DFT results

Q: What does r2SCAN+U give for tetragonal NiAlCrO4 (P4_1) (calculated at 600 K)?
A: The phonon thermal conductivity along the a axis is 4.6 W/(m·K), the LTC along the b-axis is 4.6 W/(m·K) and the κph ∥ c is 5.3 W/(m·K).